First-principles data

formula; case; functional; remark; initial-state Zn 1s binding energy relative to the average for zinc in the defect-free film [eV]; Zn 1s binding energy shift without final-state effects, relative to the same atom in the absence of the defect [eV]
amorphous InGaZnO4 of low density (5.24 g/cm³); "Zn atom (bonded to 5 O; 2.67 Å from the defect) at interstitial H (charge -1; as H on metal; nearest metals In at 1.8 Å, Zn at 2.7 Å, Zn at 2.7 Å, Ga at 2.9 Å and Ga at 3.3 Å)"; r2SCAN; "not checked against measurements; a learned potential made the glass; usually not the lowest form at this charge; without the cell's charged background, about 0.2 eV higher per unit of positive charge; with the core hole its sign may differ"; 0.23; -0.15
amorphous In-Ga-Zn-O (In:Ga:Zn = 1:3:6); "Zn atom (bonded to 4 O; 3.61 Å from the defect) at an O vacancy holding one H (charge -1; as H on metal; the missing O was bonded to 1 In and 2 Zn; nearest metals Zn at 1.8 Å, In at 2.1 Å, Zn at 2.8 Å, Zn at 2.8 Å and Zn at 3.0 Å)"; r2SCAN; "not checked against measurements; a learned potential made the glass; it may ionize in a larger cell; metals trap two of the electrons, and in HSE06 such forms are almost never as stable as charge +1; without the cell's charged background, about 0.2 eV higher per unit of positive charge; with the core hole its sign may differ"; -0.11; 0.01